Crystal & Case & Method & Remark & (0/-2) charge transition level above the Ge VBM [eV] \\
\hline
near-interfacial N_Ge defect with H incorporated in GeO$_{2}$-on-Ge(001) & 4.0 Å on the germanium side of interface no. 1 & HISS & one site in one model; the same calculation in HSE06 missed its lab check & 0.77 \\